DFT results

1. BeSi$_2$B$_2$ (P6$_3$mc): r2SCAN meta-GGA compression modulus 156 GPa
2. Nb4MoGe3 (I4/mcm): r2SCAN meta-GGA compression modulus 201 GPa
3. Nd16C2O23 (P1): r2SCAN meta-GGA compression modulus 126 GPa
4. NaHoGe$_2$Te$_4$ (Pm): r2SCAN+rVV10 compression modulus 32 GPa
5. AgZnSn$_2$As$_4$ (I-4): r2SCAN meta-GGA compression modulus 60 GPa
6. Ti$_{10}$O$_{19}$ (P-1): r2SCAN meta-GGA compression modulus 207 GPa
7. RbTa$_2$SbO$_8$ (P2/c): r2SCAN+rVV10 compression modulus 80 GPa
8. stannite Cu$_2$CdGeSe$_4$: r2SCAN meta-GGA compression modulus 64 GPa
9. BaCuO$_2$ (Cmcm): r2SCAN+U+rVV10 compression modulus 93 GPa [lab value: BaCuO2 (Im-3m): bulk modulus = 114 GPa]
10. AgInSiSe$_4$ (I-4): r2SCAN meta-GGA compression modulus 32 GPa
11. BaSr$_2$Sc$_6$Zr$_6$Sb$_6$S$_3$ (Pmmn): r2SCAN meta-GGA compression modulus 75 GPa
12. La$_2$Pd$_3$Ge$_5$ (Ibam): r2SCAN meta-GGA compression modulus 106 GPa
13. NbPd$_2$Pt (Pmn2$_1$): r2SCAN meta-GGA compression modulus 234 GPa
14. Na$_2$Zn$_{11}$S$_{12}$ (P-4m2): r2SCAN+rVV10 compression modulus 74 GPa
15. NaSbS$_2$ (R3): r2SCAN meta-GGA compression modulus 12 GPa
16. Rb$_2$NaLiYb$_4$I$_{12}$ (C2/m): r2SCAN+rVV10 compression modulus 14 GPa
17. NaMn$_2$V$_2$(PO$_4$)$_3$ (C2/c): r2SCAN+U compression modulus 119 GPa
18. Ni$_5$Ir$_{10}$Au$_3$ (P-3m1): r2SCAN meta-GGA compression modulus 248 GPa
19. Th3Si4 (Immm): r2SCAN meta-GGA compression modulus 106 GPa
20. Ni2SnO4 (Fd-3m): r2SCAN+U+rVV10 compression modulus 190 GPa
21. TiSiSe (P4/nmm): r2SCAN meta-GGA compression modulus 52 GPa
22. CuB2O4 (Pccn): r2SCAN meta-GGA compression modulus 151 GPa
23. GaSn3I5Cl4 (P-3): r2SCAN meta-GGA compression modulus 7 GPa
24. Tl$_2$NbV$_5$O$_{16}$ (P2$_1$/m): r2SCAN meta-GGA compression modulus 17 GPa
25. pre-perovskite PbTiO$_3$ (I4/m): r2SCAN meta-GGA compression modulus 68 GPa [lab value: PbTiO3 (tetragonal perovskite, P4mm): bulk modulus = 88 GPa (single crystal, Brillouin light scattering)]
26. Pd$_3$Te$_2$ (P2$_1$/m): r2SCAN meta-GGA compression modulus 55 GPa
27. Y$_6$Ni$_{23}$ (R3m): r2SCAN meta-GGA compression modulus 148 GPa
28. MoB$_2$S$_4$ (P3m1): r2SCAN+rVV10 compression modulus 58 GPa
29. LaSb$_2$Se (P4/nmm): r2SCAN+rVV10 compression modulus 65 GPa
30. Ni$_8$Ir (I4/mmm): r2SCAN meta-GGA compression modulus 231 GPa
31. KMnSe$_2$ (I-4m2): r2SCAN meta-GGA compression modulus 31 GPa
32. CsRuIr$_2$As$_3$ (F222): r2SCAN meta-GGA compression modulus 40 GPa